Calculated properties

formula	symmetry	case	theory	remark	surface energy [J/m2]
Ni<sub>4</sub>AgAl<sub>5</sub> (110) surface	P4/mmm	d<sub>slab</sub> = 8.1 Å	HSE03	doubtful: it includes the strain energy of another functional's geometry	1.53
NbCo	P63/mmc	(10-10) surface, 12.9 Å film	r2SCAN	-	2.83
Pt<sub>6</sub>Cu<sub>5</sub>Al (010) surface	Cmmm	d<sub>slab</sub> = 11.7 Å	r²SCAN+SOC	doubtful: it includes the strain energy of another functional's geometry	1.98
Ba<sub>8</sub>AuIn<sub>2</sub> (110) surface	C2/m	d<sub>slab</sub> = 11.2 Å	r2SCAN	-	0.45
NiAu<sub>4</sub>Cu<sub>5</sub> (110) surface	P4/mmm	d<sub>slab</sub> = 4.1 Å	PET-OMat-S (machine-learned potential)	-	1.23
Pb<sub>4</sub>CdS<sub>5</sub> (100) surface	Immm	d<sub>slab</sub> = 8.2 Å	r2SCAN	doubtful: the cells may differ in a second way, such as a distortion that only some of them made, so their differences needn't come from the stated change	0.34
NaAlSe<sub>2</sub> (001) surface	C2/m	d<sub>slab</sub> = 16.9 Å	HSE06	-	0.45
HfAuAl (11-20) surface	P6<sub>3</sub>/mmc	d<sub>slab</sub> = 6.7 Å	SCAN+rVV10	doubtful: it includes the strain energy of another functional's geometry	2.15
NiCu<sub>2</sub> (0001) surface	P-3m1	d<sub>slab</sub> = 12.2 Å	r2SCAN	-	1.67
Ba<sub>2</sub>PtPd (010) surface	P2<sub>1</sub>/m	d<sub>slab</sub> = 4.6 Å	r2SCAN	-	0.51
CdZnS<sub>2</sub> (010) surface	Cm	d<sub>slab</sub> = 5.9 Å	r2SCAN	-	0.52
U<sub>2</sub>Pt<sub>2</sub>In (100) surface	P4<sub>2</sub>/mnm	d<sub>slab</sub> = 11.1 Å	PBEsol	doubtful: the cells may differ in a second way, such as a distortion that only some of them made, so their differences needn't come from the stated change	1.81
In2ZrF6	C2/m	(010) surface, 11.6 Å film	r2SCAN	-	0.16
HfPo (11-20) surface	P6<sub>3</sub>/mmc	d<sub>slab</sub> = 3.7 Å	PBEsol	-	0.78
Mg<sub>6</sub>Ga<sub>2</sub>N (111) surface	Fm-3m	d<sub>slab</sub> = 9.9 Å	r2SCAN	-	0.77
Hf<sub>4</sub>TiN<sub>5</sub> (100) surface	I4/m	d<sub>slab</sub> = 7.0 Å	r2SCAN	-	2.15